{"formula": "NbW3", "sg": "#223", "xc": "DFT (PBEsol)", "cell volume per atom [A^3/atom]": 16}
{"formula": "FeNi4", "sg": "#71", "xc": "MEAM (force field)", "cell volume per atom [A^3/atom]": 11}
{"formula": "ScTa2Ru3", "sg": "#123", "case": "keeping the LaTa2Ru3 lattice", "xc": "LAK", "DOS near E_F (about ±0.2 eV) [states/eV per atom]": 0.651}
{"formula": "TaRhZn2", "sg": "#99", "xc": "DFT (PBEsol)", "minimum optical phonon frequency ω_min at the Γ point (imaginary modes negative) [cm⁻¹]": 127.9, "ρ_ph(300 K) in the ab plane [μΩ-cm]": 57.18, "phonon-limited resistivity along the c axis at 300 K [μΩ-cm]": 29.55, "dimensionless electron–phonon coupling λ_el-ph": 0.473, "conduction-electron mean free path at 300 K [nm]": 12.01}
{"formula": "InGa2P2As", "sg": "I-4m2", "case": "+1.2% biaxial strain in the (001) plane", "xc": "SCAN0", "calculated energy band gap [eV]": 2.2}
{"formula": "MgZnGeSe4", "sg": "I-4", "xc": "DFT (PBEsol)", "bulk modulus B [GPa]": 33}
{"formula": "Ta4Co7Rh", "sg": "P-1", "xc": "DFT (PBEsol)", "bulk modulus B [GPa]": 260}
{"formula": "B2NP", "sg": "P3m1", "xc": "N12", "directional harmonic mean hole mass ⟨1/m_h*⟩⁻¹ [m₀]": 0.321, "shear modulus (VRH average) [GPa]": 191.3, "Hill Young's modulus E_H [GPa]": 446.7, "elastic stiffness coefficient c11 [GPa]": 454.3, "elastic stiffness coefficient c12 [GPa]": 105.6}